First-principles data

Calculations on MnRu5Al4 (P4/mmm) with r2SCAN yield a net magnetic moment of 0.20 μB/atom.
With HSE06, we obtain for BaCa3Sn2Sb4 (C2) a computed band gap of 0.00 eV.
Calculations on Mg5SSeTe3 (R3m) (+1.2% uniaxial strain along [1-100]) with MACE-MPA-0+D3(BJ) (machine-learned potential) yield an energy relative to the unstrained cell of 0.565 meV/atom and a uniaxial stress, positive in tension of 0.516 GPa.
With LDA, we obtain for Y3NiZn2Al3 (P-62m) (uniaxial [0001] strain of -2%) a computed band gap of 0.00 eV.
Calculations on HfWMn4 (F-43m) (uniaxial [111] strain of +4.5%) with PBEsol yield an energy relative to the unstrained cell of 20.82 meV/atom and a uniaxial stress, positive in tension of 10.91 GPa.
Calculations on Ca4La4Sb3As (Amm2) with r2SCAN yield a density of states within about 0.4 eV of the Fermi level of 0.571 states/eV per atom.
With r2SCAN, we obtain for Sr3ZnTaNbO9 (P3m1) a formation energy of -3.09 eV/atom.
With r2SCAN, we obtain for Mg3Y3Hg3TlIn2 (Imm2) a density of states within about 0.4 eV of the Fermi level of 0.307 states/eV per atom.
Experimentally, MgSiO3 (enstatite, Pbca) has a band gap of 8.8 eV (300 K, normal-incidence specular reflectance). With B3PW91, we obtain for high-pressure clinoenstatite (MgSiO3) a computed smallest direct gap of 7.071 eV.
As measured, VPt3 (phase not stated) at ambient pressure has an ordered moment of 1 μB (for V, 1.7 K, atomically ordered). With PBEsol, we obtain for Cu3Au-type VPt3 (P = 1.5 GPa) a density of states within about 0.2 eV of the Fermi level of 1.062 states/eV per atom, a spin polarisation near the Fermi level of 73.83 % and a largest spin moment on one atom of 1.386 μB.
With vdW-DF3-opt1, we obtain for Pb3Hg2S3Te2 (I-4m2) a computed smallest direct gap of 0.858 eV.
In experiments on Lu2S3 (rhombohedral, R-3c), the density is 6.26 g/cm³ (298 K). With HSE06+D3, we obtain for Lu2S3 (R-3m) a lattice constant a of 3.903 Å, a lattice constant c of 29.00 Å, a density of 5.808 g/cm³, a mean distance to the nearest neighbour of 2.625 Å, a shortest distance from Lu to its first shell of neighbours of 2.566 Å and a longest distance from Lu to its first shell of neighbours of 2.865 Å.